{"compound": "wurtzite GaN", "system": "Be–As defect pair (Be_Ga–As_N), charge state 0, total spin 1/2, point group approx. Cs", "method": "DD-PBE0 on HSE06 geometries", "summed spin population Σρ(As) [electrons]": 0.45, "summed spin population Σρ(Be) [electrons]": 0.07, "summed spin population Σρ(Ga) [electrons]": 0.08, "summed spin population Σρ(N) [electrons]": 0.40}